Computed values

crystal, space group, case, functional, remark, result
a-Si3N4 surface bearing 4.3 NH2 groups and 4.3 NH groups per nm², -, "reaction [C4H11O3Si]* + Mo(CO)6 → [C4H11O3Si]Mo(CO)5* + CO at a full inhibitor layer of butyltrihydroxysilane (bound by Si(nBu)(OH)3 + NH2* → SiC4H11O3* + NH3; 3.4 per nm²), less one molecule per cell,, in-plane cell area 1.16 nm², pressure of the gas 10 Pa", transition-state theory on ωB97M-V//r2SCAN+rVV10, not checked against measurements; an unconfirmed saddle; its edge-sharing tetrahedra may be unusually reactive; one patch of a glass that a learned potential made; the reference layer relaxed to a lower form; the separated products may be too high; the slab has a lower form; with estimated vibrations, "log10 of the net rate per site in s⁻¹, ignoring competing reactions (150 °C) -7.9; log10 of the net rate per site in s⁻¹, ignoring competing reactions (250 °C) -6.6; log10 of the net rate per site in s⁻¹, ignoring competing reactions (350 °C) -5.7"
"CoSi2(111) (bare, Si-Co-Si termination)", -, "C atom (in C4H10AlO; bonded to H, O and 2 C) of reacted AlMe2(OiPr) (split into C4H10AlO (on Co and Si) and CH3 (on Si)), coverage = 0.91/nm2", PBEsol ΔSCF on r2SCAN+rVV10 geometries, not checked against measurements; other products may be lower, "core-level C 1s binding-energy shift (relative to C bonded to H, O and 2 C in gaseous AlMe2(OiPr), after adding the adsorbate-free surface's work function) -0.25 eV"
"aqueous conversion of [Zn(C3H4N2)(OH)(H2O)3]⁺ (trigonal bipyramidal, singlet, ligand bound by 1 ring N, protonated at ring N) to [Zn(C3H3N2)(H2O)5]⁺ (octahedral, singlet, ligand bound by 1 ring N)", -, "balanced by liquid water; ligand, in any protonation state: imidazole", r2SCAN-D4/SMD//B3LYP-D4 with no outer waters, not checked against measurements, standard Gibbs energy change at 25 °C 18.9 kJ/mol
low quartz (SiO2), -, "pair made of substitutional boron on the silicon site and substitutional nitrogen on the oxygen site, charge 0, spin 1, about C1 symmetry, nucleus: Si with 3 O at 1.59 to 1.60 Å and 1 N at 1.78 Å, 1.78 Å from the atom with the most spin", r2SCAN on HSE06 geometries, "the ground state is unsure; HSE06, which gave the structure, may spread the hole too far", net spin on the atom (in its Voronoi cell) 0.006 electrons
gas-phase ion-pair formation e⁻ + MoO2Cl2(OMe2) → MoO2Cl2⁻ + Me2O⁺ + e⁻, -, -, B2GP-PLYP-D3(BJ)//ωB97X-D3(BJ), not checked against measurements, thermochemical threshold energy at 0 K 7.98 eV
amorphous In-Ga-Zn oxide (In:Ga:Zn = 1:3:2), -, "Ga atom (bonded to 4 O; 2.98 Å from the defect) at an O vacancy holding two H (charge +2; as one H on metal and a hydroxyl; the missing O was bonded to 2 Ga and 1 Zn; nearest metals Ga at 1.9 Å, Ga at 2.0 Å, Zn at 2.9 Å, Ga at 3.3 Å and Ga at 3.3 Å)", r2SCAN, "not checked against measurements; a learned potential made the glass; without the cell's charged background, about 0.2 eV higher per unit of positive charge; with the core hole its sign may differ", initial-state Ga 1s binding-energy shift (relative to its element's mean in the defect-free film) 0.07 eV; initial-state Ga 1s binding-energy shift (relative to the same atom without the defect) 0.29 eV
hydrogen-passivated silicon (001) surface with 2×1 periodicity, -, "reaction SnH4(g) + H* → SnH3* + H2(g) (exchange with a surface group; the two bonds swap partners) at a surface Ge atom next to Si, 2.36 nm² surface cell", transition-state theory on rev-vdW-DF2//r2SCAN+rVV10, not checked against measurements, "log10 of the rate of crossing the barrier in s⁻¹ (from the gas at 1 Torr, per free site, 400 °C) -8.1; log10 of the rate of crossing the barrier in s⁻¹ (from the gas at 1 Torr, per free site, 600 °C) -5.5; log10 of the rate of crossing the barrier in s⁻¹ (from the gas at 1 Torr, per free site, 800 °C) -3.8; log10 of the rate of crossing the barrier in s⁻¹ (from the gas at 1 Torr, per free site, 1000 °C) -2.6; log10 of the rate constant of crossing the barrier in s⁻¹ (from the adsorbed state, 400 °C) 0.3"
first transition state in the aqueous cleavage of the Si-H bond of Si(SiH3)3-H (a cluster model of silicon) by water (helped by NH3), -, "3 further explicit waters, etchant at 1 mol/L, associative path; at this point: Si-O forms and H transfer", B3LYP-D4/C-PCM, -, Si-H distance (bond to the leaving group) 1.488 Å; magnitude of the imaginary frequency 99 cm-1; Si-O distance (forming bond) 2.139 Å; angle between the forming bond and the bond to the leaving group 81 degrees
clean anatase TiO2(101) surface, -, "Cl atom (bonded to Mo, and to Ti of the surface) of intact adsorbed MoO2Cl2, coverage = 0.86/nm2", HSE06 ΔSCF on r2SCAN+rVV10 geometries, "not checked against measurements; partly dissociated, with a bond stretched by over 18%", core-level Cl 2p3/2 binding-energy shift (relative to Cl bonded to Mo in gaseous MoO2Cl2) -2.80 eV
InGaZnO4, P2/m, "W on In's site next to a vacancy of In, Ga and Zn ordered in rows, charge 0, on the In site with 6 O at 2.15 to 2.21 Å and the In site with 6 O at 2.17 to 2.23 Å, atom: In with 6 O at 2.06 to 2.43 Å, 3.3 Å from the defect", PBEsol ΔSCF on r2SCAN geometries, "such values missed their lab check, which had only other elements", core-level In 3d binding-energy shift (relative to the same site in the perfect crystal) 0.36 eV; core-level In 3d binding-energy shift (relative to the mean over In's sites in the perfect crystal) 0.38 eV
gas-phase reaction e + Ti(OH)4 → OH⁺ + Ti(OH)3 + 2e, -, -, r2SCAN-D4//ωB97X-D3(BJ), not checked against measurements, thermochemical threshold energy at 0 K 17.66 eV
"thermal ALD of Ir on Ir(111) using sequential pulses of Ir(EtCp)(COD), CH3CH2I and H2", -, "doses: 10 Pa for 2 s then 100 Pa for 10 s then 100 Pa for 10 s, with 5 s purges, cod: 1,5-cyclooctadiene", a mean-field microkinetic model on RPBE//rev-vdW-DF2 (worse than guessing on published processes), "this model missed its lab check; the model has no sink for the precursor's carbon, so any that stays limits growth; no growth of Ir; that may be false, as this functional puts deposition too far uphill", net Ir growth per cycle (100 °C) 0.00 atoms/nm²
hydrogen-passivated silicon (001) 2×1 surface at −1.5% strain parallel to the surface, -, "reaction PH3(g) + H* → PH2* + H2(g) (exchange with a surface group; the two bonds swap partners) at a surface Si atom, 2.29 nm² surface cell", HSE06-D3(BJ)//r2SCAN+rVV10, not checked against measurements, "adsorption energy before reaction (negative if bound) -0.29 eV; reaction energy (from the separated reactants to the separated products) -0.36 eV; reaction energy (from the separated reactants to the adsorbed products, before desorption) -0.42 eV; desorption energy of the gaseous product 0.06 eV"
ligand-exchange pathway from HfF4 + TiCl4 to HfClF3 + TiCl3F in the gas phase, -, -, collision-limit rate theory on r2SCAN-D4//ωB97X-D3(BJ), "not checked against measurements; no saddle was found, and the real rate may be far lower", "log10 of an upper bound on the rate constant in cm³ molecule⁻¹ s⁻¹ (100 °C, high-pressure limit) -9.7; log10 of an upper bound on the rate constant in cm³ molecule⁻¹ s⁻¹ (200 °C, high-pressure limit) -9.6; log10 of an upper bound on the rate constant in cm³ molecule⁻¹ s⁻¹ (300 °C, high-pressure limit) -9.6; log10 of an upper bound on the rate constant in cm³ molecule⁻¹ s⁻¹ (400 °C, high-pressure limit) -9.6"
a free-standing (110) film of 8 cation layers cut from monoclinic (P21/c) HfO2, -, with 4 H2O taken up on each face per 38 Å² cell, r2SCAN on r2SCAN+rVV10 geometries, the same calculation in r2SCAN+rVV10 missed its lab check, "surface energy (mean of both faces, relative to the crystal and free H2O at 0 K) -0.65 J/m²; energy change from the bare film (per H2O taken up, negative if favorable) -1.364 eV"
a shorted capacitor of wurtzite AlN (0001) between Ru(0001) electrodes, -, "8 cation planes thick, hcp Ru strained to fit the film, abrupt single-domain model", LDA on r2SCAN+rVV10 geometries, the same calculation in r2SCAN+rVV10 missed its lab check; sensitive to the k-mesh; includes any change in the interface's bonding, change in the electron barrier on polarization switching (pointing away from the electrode minus toward it) -0.17 eV
gas-phase dissociative ionization e⁻ + HfCp2(OH) → HfCp(OH)⁺ + Cp + 2 e⁻, -, -, r2SCAN-D4//ωB97X-D3(BJ), not checked against measurements, thermochemical threshold energy at 0 K 10.31 eV
α-AlF3(01-12) (CN = 5 site), -, "ligand transfer F* + BBr3 → Br* + BFBr2, which hands Br to a top Al atom (originally bonded to 5 F), 1.92 nm² surface cell", ωB97M-V//r2SCAN+rVV10, r2SCAN+rVV10 missed its lab check on barriers; a lower path may exist; the ligand ends on another atom, "overall barrier (largest rise from any state to a later one, desorption included) 1.01 eV"
"layered hexagonal AlN alloyed with Gd (33.3% of the cation sublattice), flat layers imposed", -, "Al32Gd16N48 SQS supercell, one configuration, coherent with wurtzite (0001) at -1% biaxial strain", r2SCAN+rVV10, -, volume per cation site 24.94 Å³; c/a ratio 1.579; mean in-plane stress (positive if tensile) -18.2 GPa
ZnF2(110) with one added ZnF2 unit, -, "reaction Zn* + 2 F* → ZnF2(g) at the added Zn atom (originally bonded to 5 F), 1.65 nm² cell", HSE06-D3(BJ)//r2SCAN+rVV10, not checked against measurements, desorption energy of the etch product 2.16 eV
hexagonal La2O3, P-3m1, "substitutional manganese on the lanthanum site, total magnetization (μB): 3 for q = +1, 4 for q = 0, metastable minimum for q = +1", HSE06, one charge is never the lowest (negative U); may be a broken-symmetry spin state; the host itself traps this carrier about as well, transition level above valence band (+1/0) 0.64 eV; transition level below conduction band (+1/0) 4.60 eV
4-layer stack of InSe in AbbA BccB CbbC AccA stacking, -, "atomic planes listed from the bottom, A/B/C for anions and a/b/c for cations", rev-vdW-DF2 with spin-orbit coupling, not checked against measurements, share of the conduction band minimum on layer 1 from the bottom 23 %; share of the conduction band minimum on layer 2 from the bottom 27 %; share of the conduction band minimum on layer 3 from the bottom 27 %; share of the conduction band minimum on layer 4 from the bottom 23 %
star-C4 adsorbed on Mo(321), -, star-C4: three bare carbon atoms around a fourth, RPBE//rev-vdW-DF2, the same calculation in rev-vdW-DF2 missed its lab check, formation energy (against CH4(g) and H2(g)) 6.74 eV
CrB-type ZrAl, Cmcm, "r2SCAN structure, axes a < c < b", HSE06, -, ballistic conductance per area (across the (111) plane) 0.694 ×10¹⁵ S/m²
a-InZnO (In:Zn = 1:1), -, "O atom (neighbours Zn at 1.96 Å (which has 4 O), In at 2.12 Å (5 O), In at 2.13 Å (5 O), In at 2.23 Å (5 O); 3.53 Å from the defect) at an O vacancy (charge +2; the missing O was bonded to 4 In; nearest metals In at 1.8 Å, In at 2.3 Å, In at 2.7 Å, In at 2.7 Å and In at 3.4 Å)", r2SCAN, such values missed their lab check; a learned potential made the glass; the structure isn't a minimum in HSE06; includes a lasting rearrangement of the glass, quadrupole coupling C_Q of ¹⁷O -1.87 MHz; field-gradient asymmetry η 0.53
As2Se3, C2/m, "Zn on As's site, on the 4i site with 6 Se neighbours at a mean 2.68 Å", r2SCAN+rVV10 with HSE06 band edges + a hydrogenic model with r2SCAN's band mass, this method missed its lab check, transition level above valence band (0/-1) 0.00 eV; transition level below conduction band (0/-1) 1.06 eV
O at the coincidence interface of Ru(0001) with bcc Ta(110), -, "areal solute density 1/0.76 nm⁻², commensurate 6:5 surface cells, θ = 19.5°, ε(Ta) = 0.2%, -1.8%", PBEsol, "the same calculation in r2SCAN missed its lab check; an idealized interface, with no sites tried inside the Ta; the conductor would break within itself first", Rice-Wang change in the work of separation per solute atom (negative if embrittling) (solute on the Ru fracture surface) 0.34 eV
the gas-phase dissociative electron attachment e⁻ + Ta(NtBu)(NH2)2 → Ta(NH2)2 + NtBu⁻, -, -, B2GP-PLYP-D3(BJ)//ωB97X-D3(BJ), not checked against measurements, thermochemical threshold energy at 0 K 6.02 eV
splitting of W(CH3)3(CH)* into co-products W(CH3)2(CH)* and CH3* on the (110) face of tungsten, -, -, rev-vdW-DF2, this method missed its lab check, activation barrier from the adsorbed reactant 0.18 eV
zinc blende BN, -, "V_B, 1E20 defects/cc, defect charge -3, free-carrier scattering off", PBEsol (partly with r2SCAN force constants) + T-matrix and Boltzmann transport, the same calculation in r2SCAN missed its lab check on dopants that give free carriers; the defect's scattering is probably a little low; a lower structure may have been missed; this charge state may not be the stable one, lattice thermal conductivity at 200 K 904 W/(m K); lattice thermal conductivity at 400 K 348 W/(m K); lattice thermal conductivity at 600 K 266 W/(m K)
nitrogen vacancy near the interface of (0001)-oriented GaN with Al2O3, -, "interface 2: N-polar GaN(000-1) against Al2O3, site 6.1 Å into GaN with 4 Ga neighbours", HSE06, one site in one model; not converged with the cell's size; this method missed its lab check, transition level above valence band of GaN (+3/+1) 0.67 eV; transition level below conduction band of GaN (+3/+1) 2.54 eV; transition level above valence band of amorphous Al2O3 (+3/+1) 2.16 eV; transition level below conduction band of amorphous Al2O3 (+3/+1) 3.27 eV
bare TiN (100) substrate, -, "surface Ti atom (bonded to 5 N, and to O of the adsorbate; 0.5 Å above the adsorbate-free surface's top heavy atom) beside adsorbed atomic O, coverage = 0.86/nm2", RPBE ΔSCF on r2SCAN+rVV10 geometries, "its lab check passed, but had no case like this; a bond of the surface opens", core-level Ti 2p3/2 binding-energy shift (relative to the substrate's own line) 0.27 eV